MS0 gives tetragonal Ag3Au5Ti4 (space group I4mm, No. 107) (remark: doubtful: the average over energy may be far from the value at the Fermi level itself, and can even change the other way) an average DOS within approximately ±0.4 eV of the Fermi level of 0.395 states/eV per atom.

rev-vdW-DF2 predicts that trigonal As3B5In3N5 (space group P3m1, No. 156) has an average DOS within approximately ±0.4 eV of the Fermi level of 0.332 states/eV per atom.

OFR2 predicts that Cr2Cu3Ge (space group P63/mmc) (remark: not the ground state) has an average DOS within approximately ±0.4 eV of the Fermi level of 0.640 states/eV per atom, a degree of spin polarisation around EF of 30.74 % and a max. atomic spin moment ms of 3.608 Bohr magnetons.

N12 predicts that trigonal HfSe2Te2Zr (space group P-3m1, No. 164) (+1% (0001) biaxial strain, out-of-plane dimension fixed) has an average DOS within approximately ±0.4 eV of the Fermi level of 0.244 states/eV per atom.

LAK predicts that monoclinic C5W3Zr3 (space group Cm, No. 8) ((001) plane strained biaxially by +1%) has an average DOS within approximately ±0.4 eV of the Fermi level of 0.361 states/eV per atom.

DFT (r2SCAN) gives Y3Co3Sn (space group Cmcm) an average DOS within approximately ±0.4 eV of the Fermi level of 0.855 states/eV per atom, a degree of spin polarisation around EF of -33.38 %, a Hill shear modulus of 31.05 GPa, a Hill-averaged Young's modulus of 82.25 GPa, a VRH Poisson's ratio of 0.325 and a longitudinal wave velocity of the polycrystalline aggregate of 4.269 km/s.

DFT-PBEsol gives cubic PtRuTiZn (space group F-43m, No. 216) an average DOS within approximately ±0.4 eV of the Fermi level of 0.210 states/eV per atom and a largest normal-mode wavenumber at the simulation cell's Brillouin-zone center of 315.7 cm⁻¹.

SCAN+rVV10 gives monoclinic AgAu2Pd7Sn2 (space group Cm, No. 8) an average DOS within approximately ±0.4 eV of the Fermi level of 0.426 states/eV per atom.

hybrid DFT (HSE06) predicts that LaOsAl4 (space group Pmma) (-1.2% biaxial strain in the (010) plane) has an average DOS within approximately ±0.4 eV of the Fermi level of 0.321 states/eV per atom.

LAK gives hexagonal Ge4NdRh6 (space group P-6m2, No. 187) an average DOS within approximately ±0.4 eV of the Fermi level of 0.387 states/eV per atom.

r²SCAN+rVV10 predicts that monoclinic NiO4V (space group C2/m, No. 12) (+3% [010] uniaxial strain, lateral dimensions fixed) has an average DOS within approximately ±0.4 eV of the Fermi level of 0.198 states/eV per atom, a degree of spin polarisation around EF of 90.52 % and a max. atomic spin moment ms of 0.944 Bohr magnetons.

OFR2 gives ZrB12 (space group Fm-3m) (+1% biaxial strain in the (001) plane) an average DOS within approximately ±0.4 eV of the Fermi level of 0.103 states/eV per atom, a strain energy of 2.297 meV/atom and a mean biaxial stress (tension positive) of 4.952 GPa.

DFT-PBEsol predicts that tetragonal CoN5Zr4 (space group I4/m, No. 87) (in the ferromagnetic phase) has an average DOS within approximately ±0.4 eV of the Fermi level of 0.327 states/eV per atom, a degree of spin polarisation around EF of -18.99 % and a max. atomic spin moment ms of 2.071 Bohr magnetons.

DFT (r2SCAN) predicts that WMo2CrC4 (space group Pmm2) (Pmm2 order with 22% unlike pairs) has an average DOS within approximately ±0.4 eV of the Fermi level of 0.246 states/eV per atom and a ΔE relative to the Pmm2 ordered structure (44% unlike pairs) of 0.742 meV/atom.

TM gives orthorhombic B4C2Co3RhY2 (space group C222, No. 21) (remark: doubtful: the average over energy may be far from the value at the Fermi level itself, and can even change the other way) an average DOS within approximately ±0.4 eV of the Fermi level of 0.720 states/eV per atom.

r²SCAN-L predicts that trigonal In3N2Sb (space group P31m, No. 157) has an average DOS within approximately ±0.4 eV of the Fermi level of 0.211 states/eV per atom.

DFT (LDA) predicts that tetragonal Cu2FePd (space group I-4m2, No. 119) (parallel spin alignment) has an average DOS within approximately ±0.4 eV of the Fermi level of 0.809 states/eV per atom, a degree of spin polarisation around EF of -62.72 % and a max. atomic spin moment ms of 2.761 Bohr magnetons.

SOGGA11 predicts that rhombohedral Ir2MnZn (space group R-3m, No. 166) has an average DOS within approximately ±0.4 eV of the Fermi level of 0.638 states/eV per atom and a max. atomic spin moment ms of 3.050 Bohr magnetons.

DFT (LDA) gives monoclinic Co6CrMn3Nb2 (space group C2/m, No. 12) an average DOS within approximately ±0.4 eV of the Fermi level of 0.997 states/eV per atom, a degree of spin polarisation around EF of 1.95 % and a max. atomic spin moment ms of 3.043 Bohr magnetons.

rVV10 gives rhombohedral S5Se3Ta4 (space group R3m, No. 160) an average DOS within approximately ±0.4 eV of the Fermi level of 0.493 states/eV per atom, a Hill shear modulus of 21.74 GPa, a Hill-averaged Young's modulus of 56.03 GPa, a ΔE relative to the Cm ordered structure (58% unlike pairs) of 1.848 meV/atom and a VRH Poisson's ratio of 0.288.

DFT (LDA) gives TaPtTe5 (space group Cmcm) (+3% biaxial strain in the (010) plane, other dimensions held) an average DOS within approximately ±0.4 eV of the Fermi level of 0.344 states/eV per atom.

optB86b-vdW predicts that tetragonal Si3W5 has an average DOS within approximately ±0.4 eV of the Fermi level of 0.577 states/eV per atom.

SG4 predicts that tetragonal CoNi2PtSi4 (space group I4mm, No. 107) (I4mm configuration, 20% heteroatomic pairs) has an average DOS within approximately ±0.4 eV of the Fermi level of 0.373 states/eV per atom and a ΔE relative to the I4mm ordered structure (100% unlike pairs) of 2.105 meV/atom.

SCAN predicts that orthorhombic Ag6HfMg3Ti2 (space group Cmmm, No. 65) ([100] axis strained uniaxially by +2%) has an average DOS within approximately ±0.4 eV of the Fermi level of 0.568 states/eV per atom, a degree of spin polarisation around EF of 17.07 % and a max. atomic spin moment ms of 1.000 Bohr magnetons.

DFT (r2SCAN) gives orthorhombic As2CuSrZn (space group F222, No. 22) (I-4m2-type ordering) an average DOS within approximately ±0.4 eV of the Fermi level of 0.359 states/eV per atom.

mTASK gives cubic Cu3InO12V4 (space group Im-3, No. 204) an average DOS within approximately ±0.4 eV of the Fermi level of 0.318 states/eV per atom, a degree of spin polarisation around EF of 97.70 % and a max. atomic spin moment ms of 1.321 Bohr magnetons.

DFT-PBEsol predicts that trigonal AlGa5N2Sb4 (space group P3m1, No. 156) (with the lattice vectors of Ga5AlN2As4) has an average DOS within approximately ±0.4 eV of the Fermi level of 0.208 states/eV per atom.

DFT (r2SCAN) predicts that monoclinic In5Te6 (space group C2/m, No. 12) has an average DOS within approximately ±0.4 eV of the Fermi level of 0.297 states/eV per atom.

DFT (LDA) gives hexagonal As3Ba5 (space group P63/mcm, No. 193) an average DOS within approximately ±0.4 eV of the Fermi level of 0.396 states/eV per atom.

optB88-vdW gives orthorhombic Al6Co5 (space group Immm, No. 71) an average DOS within approximately ±0.4 eV of the Fermi level of 0.456 states/eV per atom.

DFT (r2SCAN) predicts that monoclinic Co2FeMnNi6 (space group P21/m, No. 11) has an average DOS within approximately ±0.4 eV of the Fermi level of 0.763 states/eV per atom, a degree of spin polarisation around EF of -58.60 % and a max. atomic spin moment ms of 3.619 Bohr magnetons.

DFT (r2SCAN) predicts that orthorhombic RhSn2 (space group Pnma, No. 62) (+1.8% [001]/[100] shear strain) has an average DOS within approximately ±0.4 eV of the Fermi level of 0.442 states/eV per atom, a strain energy of 0.933 meV/atom and a shear stress of 0.784 GPa.